First-principles data

crystal	case	functional	remark	result
gaseous PtO3	name: platinum trioxide	ωB97M-V//ωB97X-D3(BJ)	-	ground-state spin multiplicity 3
aminated m-HfO2(001) with 3.8 bridging NH2 and 3.8 bridging OH per nm²	etch step *Hf + *NH2 + HBr(g) → *Hf-Br + NH3(g) (HBr turning NH2 into NH3), lateral cell area of 1.06 nm²	rev-vdW-DF2//r²SCAN+rVV10	not checked against measurements; a better way to the gas may need less; the surface is metastable, as it has a lower form	desorption energy of the gaseous product 1.05 eV